Relaxed structures from a DFT study of interstitial H near the interface of SiO2 on Si0.75Ge0.25(110) strained to Si

They can include metastable forms and reference structures, such as a clean host or a free molecule. Learned potentials proposed many of the starting structures, and made any amorphous part.

A periodic cell (Ge24H7O73Si128, charge -1), relaxed in r2SCAN:
232
Lattice="10.8886 0 0 0 11.5491 0 -0.1192 0.8476 31.2664" pbc="T T T"
Si 1.482 4.112 0.486
Si 1.5 0.322 0.593
Si 7.926 2.161 0.644
Si 7.951 6.108 0.603
Si 2.883 2.222 0.738
Si 2.781 6.071 0.675
Si 1.375 7.958 0.75
Si 6.669 8.061 0.73
Si 2.717 9.882 0.727
Si 6.684 4.149 0.825
Si 8.029 9.984 0.785
Si 6.595 0.247 0.93
Si -0.003 4.132 2.419
Si -0.004 0.306 2.482
Si 9.487 2.208 2.455
Si 9.472 6.042 2.457
Si 9.524 9.924 2.594
Si 3.979 6.093 2.702
Ge 0 7.955 2.684
Ge 5.393 8.016 2.732
Si 3.981 9.922 2.705
Si 5.295 0.292 2.827
Si 4.001 2.224 2.777
Ge 5.368 4.162 2.783
Si 1.223 0.281 4.527
Si 8.142 2.215 4.457
Si 1.261 4.185 4.468
Si 8.182 6.055 4.484
Si 6.767 0.312 4.628
Ge 2.582 2.224 4.639
Si 6.825 4.149 4.64
Si 2.659 6.063 4.619
Si 6.807 7.961 4.63
Ge 2.634 9.915 4.645
Ge 8.166 9.923 4.578
Si 1.293 7.956 4.683
Si 10.837 0.261 6.495
Ge 9.453 2.19 6.47
Ge 10.855 4.172 6.483
Si 4.077 6.054 6.51
Si 9.477 6.103 6.462
Si 5.428 7.986 6.547
Si 5.448 0.276 6.569
Ge 4.058 2.223 6.58
Si 5.461 4.154 6.552
Si 10.841 7.995 6.591
Si 4.076 9.915 6.564
Si 9.492 9.908 6.566
Ge 8.114 6.074 8.422
Ge 1.336 0.281 8.46
Si 6.784 0.283 8.494
Si 2.694 2.235 8.526
Si 8.125 2.204 8.466
Si 1.328 4.122 8.47
Si 6.768 4.112 8.49
Ge 2.714 6.064 8.477
Si 1.332 8.01 8.499
Si 6.741 8.02 8.508
Si 2.733 9.889 8.502
Si 8.138 9.914 8.491
Si -0.032 0.282 10.434
Si 9.492 2.2 10.39
Si -0.01 4.1 10.405
Si 4.077 6.097 10.432
Ge 9.541 6.074 10.395
Si 0.017 8.031 10.447
Si 9.512 9.912 10.407
Ge 5.406 11.83 10.449
Si 4.008 2.215 10.462
Ge 5.417 4.135 10.46
Si 5.43 8.001 10.47
Si 4.035 9.877 10.469
Si 8.143 2.204 12.323
Si 1.324 4.114 12.349
Si 2.683 2.199 12.394
Si 6.79 4.105 12.413
Ge 2.686 6.075 12.359
Ge 8.143 6.064 12.385
Si 1.314 8.03 12.416
Si 6.751 8.004 12.427
Si 2.714 9.911 12.422
Ge 8.17 9.911 12.384
Si 1.349 11.816 12.357
Si 6.784 11.847 12.401
Si 4.07 2.183 14.299
Ge 9.533 2.228 14.255
Si 5.441 4.082 14.336
Si 0.023 4.164 14.3
Ge 4.114 6.075 14.337
Si 9.54 6.073 14.308
Si 5.431 11.835 14.322
Si -0.013 7.989 14.364
Si 5.442 8.042 14.392
Si 4.045 9.928 14.391
Si 9.499 9.874 14.372
Ge 0.03 11.792 14.352
Si 1.478 4.112 16.159
Ge 8.095 6.057 16.2
Si 6.771 11.835 16.25
Si 2.803 2.183 16.261
Ge 8.219 2.2 16.276
Si 6.753 4.097 16.278
Si 2.756 6.046 16.28
Si 8.095 9.915 16.258
Si 1.383 11.862 16.334
Ge 1.327 7.979 16.371
Si 6.707 8.024 16.389
Si 2.735 9.931 16.386
Si 0.221 4.194 18.085
Si 9.541 5.938 18.053
Si 4.133 2.188 18.219
Si 9.692 2.328 18.186
Si 4.058 6.005 18.232
Si 9.451 9.979 18.151
Si 5.478 11.808 18.213
Si 5.462 4.118 18.26
Si 10.683 7.97 18.25
Si 0.004 11.816 18.262
Si 5.324 7.959 18.386
Si 4.029 9.983 18.395
O 8.61 5.51 19.347
H 3.198 2.166 19.383
O 8.644 2.76 19.381
O 1.091 4.319 19.493
O 8.593 10.159 19.544
O 6.487 11.763 19.509
O 6.41 4.108 19.615
O 3.109 6.006 19.571
O 0.878 11.568 19.631
O 6.175 7.718 19.787
O 3.152 10.287 19.764
Si 7.992 4.135 19.953
Si 1.943 5.323 20.458
Si 0.288 7.898 20.535
Si 7.493 10.916 20.453
Si 1.792 10.629 20.599
O 0.999 6.513 21.009
O 1.109 9.218 20.975
H 9.847 7.954 21.169
Si 6.185 8.243 21.326
O 6.746 9.761 21.285
O 8.34 4.144 21.498
O 8.149 11.975 21.475
O 2.564 4.511 21.686
O 4.711 8.313 21.97
O 1.946 11.406 21.985
O 7.074 7.257 22.271
O 3.131 2.047 22.387
O 5.007 3.949 22.579
Si 3.418 3.612 22.709
Si 7.783 0.871 22.995
O 6.698 2.053 23.039
Si 8.788 4.625 22.96
O 9.248 6.184 23.016
Si 2.16 0.981 23.132
O 10.029 3.733 23.453
Si 8.163 7.303 23.494
O 0.799 1.712 23.633
Si 6.14 3.444 23.641
Si 4.517 8.342 23.602
O 8.5 8.89 23.678
O 7.099 11.18 23.723
O 9.135 1.274 23.75
O 7.425 4.417 23.823
O 3.304 9.345 23.946
O 4.136 6.863 24.059
Si 10.296 2.303 24.173
O 5.908 8.949 24.225
O 2.982 3.764 24.252
Si 7.3 9.749 24.403
O 2.83 11.845 24.436
H 2.168 5.928 24.786
O 7.867 6.859 25.04
O 0.975 10.155 25.001
Si 2.588 10.334 25.009
O 5.42 3.315 25.086
H 0.634 9.261 25.09
Si 3.286 6.611 25.518
Si 3.924 3.772 25.58
O 10.172 2.539 25.781
O 7.65 10.039 25.956
O 10.286 7.158 26.195
O 9.068 4.868 26.346
O 3.895 5.216 26.265
Si 8.816 6.469 26.294
O 2.026 7.58 26.278
O 4.392 7.686 26.318
H 6.016 11.964 26.376
O 3.24 10.14 26.484
O 3.381 2.611 26.57
Si 9.484 3.425 26.949
Si 6.638 10.79 26.999
Si 0.761 7.08 27.09
Si 4.159 8.989 27.195
O 5.578 9.71 27.499
O 8.151 2.762 27.616
O 8.095 7.017 27.632
O 1.014 5.599 27.681
O 1.46 1.191 27.774
Si 2.711 2.196 27.952
O 10.485 3.554 28.221
O 7.431 11.271 28.33
O 0.578 7.978 28.413
O 9.895 12.115 28.501
O 2.186 3.513 28.748
Si 0.85 4.422 28.747
O 3.725 8.582 28.732
O 9.422 9.555 28.83
O 3.773 1.415 28.902
Si 0.562 12.064 28.925
Si 7.484 3.305 28.989
O 7.455 4.903 28.956
Si 7.422 6.502 28.991
O 5.955 2.812 29.099
O 5.893 7.002 29.133
O 0.981 10.508 29.114
Si 8.82 11.043 29.065
Si 0.047 9.184 29.276
Si 4.715 7.891 29.8
Si 4.822 2.048 29.942
O 8.313 2.856 30.33
O 0.599 4.925 30.279
O 8.325 6.972 30.277
O 0.699 1.273 30.36
O 3.784 6.944 30.737
O 5.471 8.987 30.748
O 8.715 11.213 30.67
O 0.094 8.775 30.845
H 3.525 10.685 30.838
O 5.51 0.906 30.856
O 4.017 3.063 30.923
H 5.596 5.018 30.973

A periodic cell (Ge24H7O73Si128, charge -1), relaxed in r2SCAN:
232
Lattice="10.8886 0 0 0 11.5491 0 -0.1192 0.8476 31.2664" pbc="T T T"
Si 1.513 0.321 0.607
Si 1.501 4.092 0.554
Si 7.966 6.069 0.621
Si 1.467 7.9 0.639
Si 7.941 2.167 0.652
Si 2.86 6.036 0.668
Si 2.739 9.876 0.702
Si 2.909 2.211 0.801
Si 6.717 8.035 0.816
Si 8.1 9.927 0.799
Si 6.672 0.209 0.924
Si 6.681 4.134 0.852
Si 0.024 0.303 2.498
Si 9.512 2.203 2.459
Si 0.028 4.123 2.468
Si 9.5 6.025 2.455
Ge 0.03 7.944 2.566
Si 9.563 9.918 2.612
Si 4.031 6.049 2.701
Si 3.999 9.901 2.692
Si 5.354 0.247 2.821
Si 4.044 2.177 2.818
Ge 5.398 4.121 2.819
Ge 5.408 7.992 2.777
Si 1.246 0.267 4.541
Si 8.17 2.193 4.464
Si 1.294 4.162 4.496
Si 8.209 6.043 4.486
Si 6.798 0.288 4.639
Si 2.679 6.048 4.596
Si 1.308 7.941 4.607
Ge 2.654 9.899 4.632
Ge 8.197 9.902 4.591
Ge 2.615 2.198 4.668
Si 6.864 4.129 4.657
Si 6.833 7.946 4.658
Si 10.858 0.243 6.505
Ge 9.475 2.17 6.476
Ge -0.014 4.153 6.493
Si 4.094 6.043 6.49
Si 9.501 6.089 6.46
Si -0.019 7.979 6.545
Si 5.466 0.256 6.572
Ge 4.087 2.208 6.601
Si 5.481 4.144 6.555
Si 5.446 7.973 6.559
Si 4.089 9.897 6.559
Si 9.519 9.888 6.574
Ge 8.131 6.064 8.418
Ge 1.353 0.268 8.466
Si 6.799 0.265 8.495
Si 2.71 2.222 8.536
Si 8.133 2.189 8.461
Si 1.344 4.109 8.472
Si 6.783 4.103 8.492
Ge 2.728 6.052 8.452
Si 1.345 7.995 8.47
Si 6.757 8.008 8.515
Si 2.745 9.874 8.495
Si 8.155 9.899 8.493
Si 9.499 2.188 10.383
Si -0.004 4.088 10.397
Si 4.088 6.088 10.4
Ge 9.551 6.064 10.393
Si 0.026 8.021 10.426
Si 9.524 9.903 10.408
Si -0.023 11.822 10.433
Ge 5.413 11.815 10.446
Si 4.021 2.204 10.467
Ge 5.427 4.126 10.458
Si 5.439 7.991 10.468
Si 4.041 9.864 10.464
Si 8.144 2.192 12.31
Si 1.328 4.104 12.334
Ge 2.684 6.069 12.308
Si 2.691 2.191 12.396
Si 6.795 4.094 12.412
Ge 8.144 6.056 12.379
Si 1.313 8.022 12.402
Si 6.758 8 12.423
Si 2.712 9.904 12.413
Ge 8.178 9.904 12.384
Si 1.351 11.812 12.358
Si 6.786 11.835 12.397
Ge 9.524 2.225 14.244
Si 4.069 2.174 14.305
Si 5.441 4.075 14.332
Si 0.017 4.156 14.274
Ge 4.123 6.072 14.258
Si 9.535 6.066 14.304
Si 5.43 11.824 14.317
Si -0.018 7.983 14.355
Si 5.44 8.043 14.377
Si 4.037 9.922 14.383
Si 9.503 9.873 14.375
Ge 0.027 11.792 14.352
Si 1.471 4.103 16.119
Si 2.752 6.038 16.164
Ge 8.077 6.06 16.19
Si 6.772 11.829 16.244
Si 2.793 2.172 16.264
Ge 8.197 2.206 16.259
Si 6.72 4.104 16.299
Si 8.11 9.916 16.27
Si 1.367 11.852 16.341
Ge 1.314 7.965 16.365
Si 6.715 8.038 16.368
Si 2.716 9.92 16.373
Si 0.187 4.2 18.026
Si 9.521 5.946 18.04
Si 4.037 6.047 18.099
Si 4.104 2.187 18.237
Si 9.675 2.322 18.159
Si 9.438 9.954 18.199
Si 5.461 11.815 18.194
Si 5.409 4.133 18.292
Si 5.317 7.968 18.338
Si 10.703 7.952 18.292
Si -0.017 11.801 18.275
Si 4.019 9.989 18.373
O 2.887 6.233 19.245
O 8.607 2.755 19.338
O 8.592 5.506 19.333
H 3.163 2.124 19.391
O 1.039 4.347 19.42
O 6.457 11.734 19.501
O 6.384 4.128 19.626
O 8.558 10.128 19.588
O 0.863 11.54 19.638
O 6.091 7.671 19.782
O 3.165 10.301 19.755
Si 7.973 4.13 19.933
Si 2.032 5.321 20.292
Si 7.427 10.878 20.469
Si 0.393 7.846 20.576
Si 1.811 10.639 20.609
O 1.117 6.461 21.037
O 1.176 9.204 21.007
O 3.017 4.424 21.13
H 9.962 7.893 21.236
Si 6.102 8.192 21.314
O 6.639 9.72 21.277
O 8.357 4.108 21.471
O 8.034 11.932 21.529
O 4.627 8.226 21.992
O 1.987 11.461 21.969
O 6.991 7.219 22.274
O 2.771 2.302 22.429
Si 3.109 3.909 22.802
O 4.795 4.106 22.831
Si 8.725 4.596 22.949
Si 7.579 0.889 23.007
O 6.484 2.065 22.957
O 9.184 6.163 23.013
Si 2.028 1.074 23.125
H 2.099 4.962 23.103
O 9.947 3.715 23.509
Si 8.096 7.277 23.478
O 0.557 1.539 23.648
Si 4.432 8.344 23.601
O 8.396 8.881 23.64
Si 6.007 3.462 23.656
O 6.916 11.173 23.745
O 8.869 1.339 23.841
O 7.34 4.402 23.766
O 3.226 9.339 23.953
Si 10.138 2.261 24.205
O 4.081 6.879 24.205
O 5.818 8.898 24.258
Si 7.204 9.734 24.38
O 2.709 11.872 24.422
O 2.979 3.521 24.526
H 0.457 9.246 24.763
O 0.824 10.129 24.829
Si 2.425 10.358 24.93
O 7.832 6.856 25.045
O 5.533 3.246 25.201
Si 4.031 3.653 25.687
Si 3.606 6.636 25.736
O 10.099 2.493 25.822
O 1.997 6.878 25.86
O 7.607 9.977 25.93
O 10.287 7.115 26.143
O 9.039 4.852 26.349
O 4.05 5.191 26.283
Si 8.801 6.45 26.278
H 6.594 0.718 26.489
O 2.913 10.077 26.468
O 4.325 7.812 26.585
O 3.624 2.632 26.871
Si 0.808 7 26.937
Si 9.442 3.413 26.97
Si 6.764 10.9 26.977
O 5.351 10.197 27.215
Si 4.063 9.257 27.257
O 8.122 7.006 27.635
O 8.112 2.77 27.652
O 1.418 1.327 27.809
O 1.018 8.304 27.866
O 0.869 5.763 27.956
Si 2.705 2.26 28.1
O 10.459 3.578 28.23
O 7.501 10.911 28.421
O 9.892 12.037 28.535
O 9.693 9.435 28.709
O 2.156 3.618 28.812
O 3.827 8.887 28.831
Si 0.768 4.447 28.86
O 7.3 4.921 28.928
Si 7.416 3.323 29
Si 7.397 6.52 28.982
Si 0.372 9.183 29.037
Si 0.563 12.126 28.951
O 3.635 1.405 29.126
O 5.911 2.753 29.115
O 5.906 7.149 29.074
O 1.131 10.614 29.116
Si 8.948 10.829 29.074
Si 4.75 8 29.827
Si 4.808 2.029 30.033
O 8.291 2.916 30.322
O 8.302 6.938 30.28
O 0.658 1.318 30.397
O 0.502 4.847 30.414
O 0.492 8.517 30.509
O 3.781 6.987 30.648
O 8.864 10.928 30.685
O 5.512 9.006 30.845
H 3.569 10.723 30.836
O 5.534 0.873 30.89
O 4.081 3.089 31.025
H 5.596 5.041 30.998

A periodic cell (Ge24H7O73Si128, charge -1), relaxed in r2SCAN:
232
Lattice="10.8886 0 0 0 11.5491 0 -0.1192 0.8476 31.2664" pbc="T T T"
Si 1.419 4.119 0.503
Si 1.422 0.352 0.611
Si 2.793 6.066 0.643
Si 7.899 6.158 0.638
Si 1.411 7.936 0.645
Si 7.865 2.229 0.674
Si 2.67 9.921 0.707
Si 2.804 2.239 0.806
Si 6.632 8.103 0.847
Si 8.019 9.984 0.787
Si 6.581 0.27 0.855
Si 6.622 4.206 0.852
Si 10.852 4.165 2.444
Si 10.832 0.335 2.503
Si 9.444 2.244 2.473
Si 9.437 6.068 2.466
Ge 10.852 7.99 2.566
Si 9.48 9.959 2.612
Si 3.966 6.074 2.689
Si 3.935 9.941 2.695
Si 5.3 0.279 2.787
Si 3.995 2.214 2.798
Ge 5.35 4.162 2.826
Ge 5.332 8.026 2.802
Si 1.193 0.298 4.537
Si 8.119 2.221 4.479
Si 1.242 4.188 4.479
Si 8.158 6.071 4.499
Si 6.743 0.315 4.619
Si 2.625 6.074 4.594
Si 1.255 7.971 4.604
Ge 2.599 9.93 4.638
Ge 8.139 9.927 4.6
Ge 2.571 2.226 4.656
Si 6.813 4.156 4.667
Si 6.777 7.969 4.67
Si 10.818 0.262 6.509
Ge 9.435 2.188 6.486
Ge 10.84 4.168 6.493
Si 4.047 6.059 6.497
Si 9.465 6.104 6.466
Si 5.428 0.274 6.565
Ge 4.044 2.224 6.596
Si 5.438 4.162 6.566
Si 5.402 7.987 6.574
Si 10.832 7.996 6.551
Si 4.05 9.915 6.557
Si 9.479 9.905 6.575
Ge 8.106 6.068 8.429
Ge 1.323 0.274 8.468
Si 6.772 0.273 8.491
Si 2.683 2.227 8.541
Si 8.107 2.198 8.478
Si 1.315 4.114 8.478
Si 6.753 4.11 8.5
Ge 2.698 6.057 8.473
Si 1.317 8.003 8.476
Si 6.73 8.012 8.523
Si 2.719 9.881 8.498
Si 8.128 9.905 8.5
Si 9.481 2.186 10.4
Si -0.017 4.084 10.414
Si 4.069 6.083 10.428
Ge 9.535 6.059 10.402
Si 0.01 8.016 10.437
Si 9.506 9.898 10.415
Si -0.041 11.818 10.442
Si 4.006 2.199 10.471
Ge 5.41 4.122 10.473
Si 5.424 7.984 10.48
Si 4.03 9.86 10.458
Ge 5.402 11.813 10.452
Si 8.14 2.183 12.337
Si 2.689 2.176 12.406
Si 1.326 4.088 12.354
Si 6.786 4.082 12.426
Ge 8.142 6.039 12.395
Ge 2.684 6.052 12.357
Si 1.313 8.007 12.41
Si 6.752 7.979 12.433
Si 2.714 9.888 12.406
Ge 8.17 9.888 12.395
Si 1.35 11.796 12.36
Si 6.782 11.825 12.407
Si 4.073 2.152 14.317
Ge 9.532 2.199 14.272
Si 0.031 4.128 14.305
Ge 4.118 6.044 14.332
Si 9.552 6.036 14.311
Si 5.44 11.808 14.334
Si 5.448 4.051 14.357
Si -0.011 7.957 14.365
Si 5.45 8.009 14.397
Si 9.508 9.848 14.379
Si 4.055 9.897 14.362
Ge 0.035 11.767 14.355
Si 1.479 4.074 16.168
Ge 8.127 6.01 16.214
Si 2.805 2.145 16.281
Ge 8.238 2.164 16.31
Si 6.767 4.059 16.301
Si 2.76 6.007 16.269
Si 2.736 9.892 16.331
Si 8.117 9.884 16.271
Si 1.378 11.823 16.342
Si 6.784 11.799 16.269
Ge 1.329 7.942 16.374
Si 6.753 7.978 16.374
Si 0.239 4.164 18.109
Si 9.559 5.906 18.087
Si 4.143 2.141 18.239
Si 9.712 2.295 18.235
Si 4.083 5.963 18.203
Si 9.44 9.936 18.194
Si 5.479 11.753 18.228
Si 5.483 4.07 18.291
Si 5.37 7.895 18.341
Si 10.704 7.942 18.283
Si 4.068 9.887 18.291
Si 0.009 11.767 18.287
H 3.209 2.119 19.403
O 8.664 2.735 19.424
O 8.624 5.481 19.377
O 1.137 4.309 19.495
O 3.117 6.042 19.528
O 6.458 11.697 19.544
O 6.432 4.078 19.644
O 3.13 10.031 19.628
O 8.541 10.077 19.565
O 0.946 11.5 19.606
O 6.146 7.667 19.792
Si 8.014 4.109 20.009
Si 1.999 5.316 20.443
Si 1.879 10.539 20.531
Si 7.464 10.854 20.497
Si 0.327 7.87 20.572
O 1.064 6.493 21.043
O 1.107 9.211 21.041
H 9.881 7.891 21.196
Si 6.154 8.172 21.333
O 6.689 9.699 21.321
O 8.143 11.895 21.506
O 8.361 4.135 21.552
O 2.708 4.504 21.621
O 2.343 11.364 21.802
O 4.667 8.202 21.99
O 7.039 7.184 22.28
O 3.292 2.065 22.504
O 5.13 3.943 22.602
Si 3.529 3.641 22.702
Si 2.139 0.984 22.923
O 0.693 1.634 22.923
Si 8.879 4.556 23.026
Si 7.93 0.825 23.056
O 6.826 2.011 23.115
O 9.262 6.152 23.073
O 10.138 3.706 23.479
Si 8.138 7.24 23.494
Si 4.471 8.377 23.595
O 9.319 1.16 23.718
Si 6.244 3.399 23.672
O 8.472 8.832 23.654
O 7.171 11.157 23.791
O 7.503 4.388 23.895
O 3.256 9.358 23.947
Si 10.514 2.237 24.205
O 3.054 4.022 24.213
O 4.091 6.918 24.213
O 5.862 8.946 24.214
Si 7.296 9.697 24.402
O 2.559 11.843 24.357
O 0.778 10.015 24.746
H 0.423 9.125 24.769
Si 2.357 10.332 24.887
H 0.816 2.26 25.09
O 5.438 3.293 25.093
O 7.781 6.875 25.054
Si 3.963 3.807 25.54
O 9.586 2.531 25.696
Si 3.57 6.719 25.737
O 1.957 6.933 25.852
O 7.606 9.878 25.984
O 10.235 7.218 26.135
O 4.005 5.258 26.282
Si 8.748 6.546 26.314
O 2.837 10.11 26.44
H 6.721 12.25 26.44
O 3.313 2.711 26.524
O 8.975 4.975 26.47
O 4.289 7.882 26.592
Si 9.282 3.444 26.924
Si 0.753 7.053 26.926
Si 6.773 10.886 26.958
O 5.291 10.302 27.133
Si 4.019 9.344 27.236
O 8.066 7.165 27.648
O 7.966 2.886 27.712
O 1.359 1.331 27.77
Si 2.622 2.324 27.914
O 0.761 5.797 27.916
O 1.005 8.334 27.879
O 10.403 3.545 28.138
O 7.443 10.88 28.439
O 9.83 12.062 28.548
O 2.104 3.669 28.665
O 9.666 9.461 28.701
Si 0.683 4.444 28.772
O 3.802 9.002 28.819
O 3.692 1.547 28.865
Si 0.509 12.165 28.934
O 7.328 5.079 29.021
Si 7.374 6.676 29.008
Si 0.342 9.22 29.036
Si 7.363 3.479 29.063
O 5.863 7.261 29.095
O 1.087 10.657 29.121
Si 8.901 10.839 29.078
O 5.83 3.006 29.188
Si 4.686 8.092 29.83
Si 4.722 2.142 29.95
O 0.458 4.823 30.346
O 8.261 7.121 30.312
O 0.626 1.369 30.375
O 8.247 3.006 30.359
O 0.449 8.554 30.51
O 3.697 7.063 30.612
O 8.817 10.929 30.692
O 5.458 0.977 30.801
H 3.496 10.802 30.836
O 5.411 9.078 30.891
O 3.899 3.101 30.957
H 5.501 5.088 31.027

A periodic cell (Ge24H7O73Si128, charge -1), relaxed in r2SCAN:
232
Lattice="10.8886 0 0 0 11.5491 0 -0.1192 0.8476 31.2664" pbc="T T T"
Si 1.492 4.083 0.504
Si 1.452 0.302 0.621
Si 7.915 2.133 0.605
Si 7.93 6.059 0.614
Si 1.425 7.874 0.639
Si 2.868 2.178 0.737
Si 2.842 6.024 0.656
Si 2.683 9.859 0.689
Si 6.58 0.188 0.799
Si 6.657 4.106 0.814
Si 6.671 8.014 0.818
Si 8.032 9.912 0.783
Si 9.461 2.182 2.445
Si -0.007 4.102 2.423
Si 9.465 6.006 2.447
Si 10.862 0.285 2.509
Ge 10.872 7.934 2.559
Si 9.504 9.909 2.602
Si 4.009 6.033 2.693
Si 3.965 9.895 2.671
Si 5.332 0.238 2.758
Si 4.021 2.167 2.756
Ge 5.384 4.106 2.792
Ge 5.369 7.982 2.778
Si 1.218 0.257 4.536
Si 8.141 2.181 4.458
Si 1.262 4.145 4.464
Si 8.181 6.029 4.48
Si 6.763 0.277 4.599
Ge 2.596 2.187 4.622
Si 6.834 4.115 4.646
Si 2.647 6.032 4.584
Si 1.279 7.931 4.593
Ge 2.628 9.89 4.619
Ge 8.163 9.891 4.589
Si 6.803 7.933 4.654
Si 9.483 6.077 6.45
Si 5.443 0.249 6.546
Si 10.838 0.236 6.504
Ge 9.452 2.161 6.47
Si 5.454 4.135 6.546
Ge 10.857 4.141 6.479
Si 4.062 6.032 6.49
Si 10.85 7.97 6.538
Si 4.066 9.889 6.548
Ge 4.058 2.199 6.573
Si 5.419 7.96 6.557
Si 9.497 9.88 6.565
Ge 8.117 6.055 8.412
Ge 1.336 0.261 8.464
Si 6.781 0.26 8.476
Si 2.694 2.215 8.523
Si 8.118 2.185 8.46
Si 1.325 4.101 8.47
Si 6.764 4.096 8.483
Ge 2.709 6.044 8.467
Si 1.328 7.99 8.466
Si 6.739 7.998 8.512
Si 2.731 9.868 8.491
Si 8.137 9.892 8.486
Si 9.486 2.186 10.386
Si -0.012 4.084 10.408
Si 4.073 6.082 10.426
Ge 9.54 6.059 10.388
Si 0.017 8.016 10.426
Si 9.51 9.897 10.402
Si -0.035 11.818 10.434
Ge 5.405 11.814 10.437
Si 4.009 2.2 10.458
Ge 5.416 4.122 10.457
Si 5.428 7.983 10.472
Si 4.034 9.861 10.46
Si 8.139 2.195 12.319
Si 2.686 2.19 12.396
Si 1.323 4.103 12.356
Si 6.785 4.096 12.413
Ge 2.684 6.065 12.358
Ge 8.141 6.054 12.379
Si 1.314 8.021 12.402
Si 6.747 7.992 12.431
Si 2.715 9.902 12.415
Ge 8.166 9.899 12.378
Si 1.348 11.807 12.356
Si 6.78 11.837 12.394
Ge 9.53 2.225 14.25
Si 4.066 2.179 14.308
Si 5.441 4.079 14.343
Si 0.024 4.157 14.312
Ge 4.108 6.069 14.344
Si 9.543 6.069 14.3
Ge 0.026 11.788 14.349
Si 5.431 11.834 14.321
Si -0.012 7.985 14.354
Si 5.437 8.036 14.398
Si 4.043 9.927 14.388
Si 9.497 9.869 14.363
Si 1.468 4.106 16.185
Ge 8.108 6.065 16.196
Si 8.094 9.914 16.248
Si 6.777 11.839 16.25
Si 2.796 2.176 16.274
Ge 8.224 2.208 16.274
Si 6.759 4.105 16.284
Si 2.746 6.038 16.288
Si 1.363 11.859 16.341
Ge 1.329 7.981 16.363
Si 6.705 8.024 16.394
Si 2.729 9.936 16.38
Si 0.23 4.214 18.132
Si 9.555 5.961 18.055
Si 9.437 9.969 18.15
Si 4.139 2.188 18.228
Si 9.688 2.35 18.192
Si 4.041 5.993 18.244
Si 5.486 11.81 18.214
Si 5.464 4.123 18.266
Si 10.707 7.994 18.26
Si -0.027 11.828 18.271
Si 5.295 7.954 18.379
Si 4.022 9.996 18.389
O 8.579 5.54 19.314
H 3.21 2.168 19.398
O 8.618 2.776 19.368
O 8.524 10.051 19.52
O 6.494 11.752 19.514
O 6.402 4.13 19.626
O 1.074 4.361 19.554
O 3.133 5.977 19.61
O 0.87 11.612 19.63
O 6.111 7.689 19.801
O 3.146 10.32 19.754
Si 7.987 4.162 19.941
Si 7.47 10.853 20.442
Si 1.946 5.355 20.522
Si 0.317 7.976 20.553
Si 1.807 10.71 20.605
O 1.038 6.599 21.025
O 1.112 9.31 21.022
H 9.872 8.016 21.179
Si 6.097 8.224 21.329
O 6.657 9.743 21.285
O 8.408 4.192 21.466
O 8.207 11.853 21.465
O 2.508 4.587 21.798
O 2.025 11.559 21.942
O 4.603 8.295 21.956
O 6.96 7.25 22.308
O 5.009 4.048 22.477
O 3.146 2.198 22.639
O 6.716 2.086 22.751
Si 7.767 0.889 22.918
Si 3.437 3.791 22.877
Si 8.769 4.66 22.953
O 9.189 6.236 23.021
Si 2.14 1.071 23.176
Si 6.119 3.41 23.486
O 10.02 3.807 23.487
Si 8.078 7.322 23.501
O 0.736 1.749 23.614
Si 4.409 8.407 23.571
O 9.075 1.349 23.713
O 8.384 8.919 23.662
O 7.048 11.258 23.732
O 7.393 4.399 23.767
O 3.155 9.334 23.94
O 4.109 6.928 24.145
Si 10.249 2.351 24.165
O 5.782 9.037 24.183
O 3.179 4.16 24.4
Si 7.196 9.803 24.375
O 2.68 11.813 24.471
H 0.337 9.254 24.828
O 0.744 10.123 24.802
O 5.403 3.08 24.871
Si 2.345 10.308 24.954
O 7.806 6.884 25.055
Si 3.612 6.715 25.684
O 10.123 2.54 25.777
Si 4.162 3.725 25.837
O 2.001 7.027 25.797
O 7.529 10.003 25.944
O 10.282 7.155 26.114
O 2.946 2.655 26.338
O 9.045 4.885 26.317
O 4.053 5.342 26.333
Si 8.801 6.482 26.273
H 6.641 0.785 26.538
O 4.362 7.928 26.478
O 2.803 10.05 26.494
Si 9.46 3.447 26.937
Si 0.821 7.036 26.888
Si 6.713 10.948 26.995
H 4.991 3.449 27.062
Si 4.034 9.303 27.236
O 5.245 10.345 27.188
O 8.142 2.793 27.629
O 8.132 7.033 27.636
O 1.338 1.265 27.833
Si 2.613 2.266 27.841
O 0.923 5.75 27.836
O 0.987 8.292 27.89
O 10.469 3.611 28.194
O 7.435 10.86 28.447
O 9.825 12.004 28.556
O 3.766 1.507 28.728
O 2.167 3.583 28.713
O 9.645 9.398 28.7
Si 0.82 4.459 28.776
O 3.83 8.872 28.798
O 7.368 4.94 28.94
Si 7.489 3.344 29.001
Si 7.405 6.538 28.978
Si 0.496 12.102 28.984
O 5.901 7.136 29.067
Si 0.318 9.153 29.057
Si 8.894 10.783 29.079
O 6.015 2.77 29.212
O 1.06 10.589 29.181
Si 4.734 7.982 29.805
Si 4.768 2.025 29.874
O 8.389 2.944 30.318
O 0.562 4.889 30.326
O 8.29 6.98 30.285
O 0.583 1.306 30.423
O 0.431 8.471 30.524
O 3.751 6.981 30.627
O 8.833 10.862 30.693
O 5.409 0.838 30.79
O 5.474 8.987 30.841
H 3.503 10.72 30.812
O 3.956 3.009 30.88
H 5.544 5.007 30.982
